{"compound": "the reaction CH3C(C)CH2* → CH3C(C)CH* + H* on Ru(0001)", "method": "optB88-vdW//rev-vdW-DF2", "remark": "the same calculation in rev-vdW-DF2 missed its lab check", "activation barrier from the adsorbed reactant [eV]": 0.38}
{"compound": "reaction Mo(CH3NCH2)(N(CH3)2)3* → Mo(N(CH3)2)3* + CH3NCH2* on Mo(111)", "method": "rev-vdW-DF2", "remark": "this method missed its lab check", "activation barrier from the adsorbed reactant [eV]": 0.05}